Computed values

* nickel (110) surface, bare before adsorption, with 11.8 × 10¹⁴ H atoms/cm² adsorbed, reaction H(g) → H(surface), 0.68 nm² slab cell: r2SCAN+rVV10 (remark: this method missed its lab check; its electronic state is in doubt) mean reaction energy (from zero up to this coverage) -2.85 eV
* α-cristobalite SiO₂(101) with 4.9 single silanols per nm², after replacing 2.5 OH per nm² by F, reaction OH(surface) + HF(g) → F(surface) + H2O(g), 1.63 nm² slab cell: rev-vdW-DF2//r2SCAN+rVV10 (remark: not checked against measurements) mean reaction energy (from zero up to this coverage) -0.31 eV, mean reaction energy (from 1.2 per nm² up to this coverage) -0.31 eV
* H-covered diamond(100) at 7.9 H atoms/nm², starting from the clean (2×1) symmetric-dimer surface, reaction H(g) → H(surface), 1.01 nm² slab cell: RPBE//r2SCAN+rVV10 (remark: r2SCAN+rVV10 missed its lab check on metals; r2SCAN+rVV10's magnetism here may be an artefact) mean reaction energy (from zero up to this coverage) -4.15 eV
* fluorine-modified amorphous HfO₂ (bare starting surface, 10.0 substitutions/nm², each replacing one O with 2 F), reaction O(surface) + F2(g) → 2 F(surface) + 1/2 O2(g), 1.20 nm² slab cell: RPBE//r2SCAN+rVV10 (remark: not checked against measurements; a rebuilt layer, which a real surface needn't reach; one patch of a glass that a learned potential made; the slab may be too thin) mean reaction energy (from zero up to this coverage) -4.32 eV
* hydroxylated bixbyite In₂O₃ (111) surface, bridging OH density 3.4 nm⁻², following replacement of 0.6 OH nm⁻² by Br, reaction OH(surface) + 1/2 Br2(g) → Br(surface) + 1/2 O2(g) + 1/2 H2(g), 1.78 nm² slab cell: HSE06//r2SCAN+rVV10 (remark: not checked against measurements) mean reaction energy (from zero up to this coverage) 0.82 eV
* N/Ge(100), coverage 9.4 N nm⁻², adsorbed on the clean p(2×2) buckled-dimer reconstruction, reaction NH3(g) → N(surface) + 3/2 H2(g), 1.28 nm² slab cell: HSE06//r2SCAN+rVV10 (remark: r2SCAN+rVV10 missed its lab check on metals; a rebuilt layer, which a real surface needn't reach) mean reaction energy (from zero up to this coverage) 1.38 eV
* AlN(10-10), with one NH2 on each top Al and one H on each top N, after replacing 6.5 NH2 per nm² by Cl, reaction NH2(surface) + HCl(g) → Cl(surface) + NH3(g), 0.93 nm² slab cell: rev-vdW-DF2//r2SCAN+rVV10 (remark: not checked against measurements) mean reaction energy (from zero up to this coverage) -0.76 eV, mean reaction energy (from 4.3 per nm² up to this coverage) -0.41 eV
* Si(110), H-capped at every top Si atom, with Cl in place of 0.8 H per nm², reaction H(surface) + HCl(g) → Cl(surface) + H2(g), 1.25 nm² slab cell: RPBE//r2SCAN+rVV10 (remark: r2SCAN+rVV10 missed its lab check on metals) mean reaction energy (from zero up to this coverage) -0.56 eV
* hydroxylated (010) face of beta-Ga₂O₃, originally bearing 5.8 terminal and 5.8 bridging OH per square nanometer, of which 8.7 per square nanometer are replaced by chlorine, reaction OH(surface) + HCl(g) → Cl(surface) + H2O(g), 1.37 nm² slab cell: rev-vdW-DF2//r2SCAN+rVV10 (remark: not checked against measurements; a rebuilt layer, which a real surface needn't reach) mean reaction energy (from zero up to this coverage) -0.14 eV, mean reaction energy (from 5.8 per nm² up to this coverage) 0.26 eV
* copper (110) surface, bare before adsorption, with 8.4 × 10¹⁴ H atoms/cm² adsorbed, reaction 1/2 H2(g) → H(surface), 0.72 nm² slab cell: r2SCAN+rVV10 (remark: this method missed its lab check) mean reaction energy (from zero up to this coverage) -0.30 eV, mean reaction energy (from 5.6 per nm² up to this coverage) -0.29 eV
* fluorinated monoclinic ZrO₂(001), with 7.5 bridging F per nm², after adsorbing 0.9 HF per nm², reaction HF(g) → HF(surface, split or whole), 1.07 nm² slab cell: RPBE//r2SCAN+rVV10 (remark: not checked against measurements) mean reaction energy (from zero up to this coverage) -0.85 eV
* rearranged form of amorphous Si3N4 with F and NH, after replacing 5.2 N per nm² by 3 F each, reaction N(surface) + 3 HF(g) → 3 F(surface) + NH3(g), 1.16 nm² slab cell: HSE06//r2SCAN+rVV10 (remark: not checked against measurements; a rebuilt layer, which a real surface needn't reach; its edge-sharing tetrahedra may be unusually reactive; one patch of a glass that a learned potential made) mean reaction energy (from zero up to this coverage) -3.09 eV, mean reaction energy (from 3.4 per nm² up to this coverage) -2.27 eV
* originally bare rutile-type TiO₂(110) slab with 2.6 O nm⁻² removed and 2 Cl added in place of each, reaction O(surface) + 2 HCl(g) → 2 Cl(surface) + H2O(g), 1.15 nm² slab cell: RPBE//r2SCAN+rVV10 (remark: not checked against measurements; a rebuilt layer, which a real surface needn't reach; sensitive to the slab's thickness) mean reaction energy (from zero up to this coverage) -0.26 eV, mean reaction energy (from 1.7 per nm² up to this coverage) 0.18 eV
* initially bare Ir(111), after adsorbing 11.8 F per nm², reaction 1/2 F2(g) → F(surface), 0.76 nm² cell: rev-vdW-DF2//r2SCAN+rVV10 (remark: r2SCAN+rVV10 missed its lab check) mean reaction energy (from zero up to this coverage) -2.40 eV, mean reaction energy (from 7.9 per nm² up to this coverage) -2.38 eV
* originally bare MgO(100) in which 11.4 O per nm² were replaced by 2 F apiece, reaction O(surface) + 2 HF(g) → 2 F(surface) + H2O(g), 1.41 nm² slab cell: rev-vdW-DF2//r2SCAN+rVV10 (remark: not checked against measurements; a rebuilt layer, which a real surface needn't reach; the slab may be too thin) mean reaction energy (from zero up to this coverage) -2.03 eV, mean reaction energy (from 8.5 per nm² up to this coverage) -1.61 eV
* Si₀.₅Ge₀.₅(100)-(2×1):Cl surface (one Cl on each dimer atom) with 6.5 O per nm² then adsorbed, reaction O(g) → O(surface), 1.23 nm² slab cell: RPBE//r2SCAN+rVV10 (remark: r2SCAN+rVV10 missed its lab check on metals; a rebuilt layer, which a real surface needn't reach; one random arrangement of the alloy) mean reaction energy (from zero up to this coverage) -6.11 eV
* surface obtained from clean α-Al₂O₃(0001) by exchanging 7.3 O/nm² for 2 F apiece, reaction O(surface) + 2 HF(g) → 2 F(surface) + H2O(g), 1.37 nm² slab cell: r2SCAN+rVV10 (remark: not checked against measurements; a rebuilt layer, which a real surface needn't reach) mean reaction energy (from zero up to this coverage) -2.37 eV, mean reaction energy (from 5.1 per nm² up to this coverage) -1.70 eV
* initially bare Al(111), after adsorbing 4.8 S per nm², reaction S(g) → S(surface), 0.83 nm² cell: r2SCAN+rVV10 (remark: this method missed its lab check) mean reaction energy (from zero up to this coverage) -5.06 eV
* initially bare Mo(110), after adsorbing 14.3 S per nm², reaction 1/2 S2(g) → S(surface), 0.84 nm² cell: r2SCAN+rVV10 (remark: this method missed its lab check; a rebuilt layer, which a real surface needn't reach) mean reaction energy (from zero up to this coverage) -2.67 eV, mean reaction energy (from 10.7 per nm² up to this coverage) -0.99 eV
* α-MoO₃(010) (initially bare) at a coverage of 0.8 HF/nm², reaction HF(g) → HF(surface, split or whole), 1.29 nm² slab cell: RPA@PBEsol//r2SCAN+rVV10 (remark: not checked against measurements; the slab may be too thin) mean reaction energy (from zero up to this coverage) -0.16 eV
* 4H-SiC(0001), with one H on each top Si atom, after adsorbing 2.0 O per nm², reaction O(g) → O(surface), 0.98 nm² cell: HSE06//r2SCAN+rVV10 (remark: r2SCAN+rVV10 missed its lab check on metals; a rebuilt layer, which a real surface needn't reach; on the hexagonally stacked one of this polytype's two terraces) mean reaction energy (from zero up to this coverage) -6.11 eV
* initially bare Ag(100), after adsorbing 6.0 Cl per nm², reaction HCl(g) → Cl(surface) + 1/2 H2(g), 1.33 nm² cell: rev-vdW-DF2//r2SCAN+rVV10 (remark: r2SCAN+rVV10 missed its lab check) mean reaction energy (from zero up to this coverage) -0.90 eV
* palladium (110) surface, bare before adsorption, with 14.0 × 10¹⁴ Cl atoms/cm² adsorbed, reaction Cl(g) → Cl(surface), 0.86 nm² slab cell: RPBE//r2SCAN+rVV10 (remark: r2SCAN+rVV10 missed its lab check; a rebuilt layer, which a real surface needn't reach; its electronic state is in doubt; r2SCAN+rVV10's magnetism here may be an artefact) mean reaction energy (from zero up to this coverage) -2.18 eV
* rearranged form of amorphous InGaZnO4 with OH, after adsorbing 1.7 HF per nm², reaction HF(g) → HF(surface, split or whole), 1.16 nm² cell: rev-vdW-DF2//r2SCAN+rVV10 (remark: not checked against measurements; a rebuilt layer, which a real surface needn't reach; one patch of a glass that a learned potential made) mean reaction energy (from zero up to this coverage) -1.37 eV, mean reaction energy (from 0.9 per nm² up to this coverage) -1.45 eV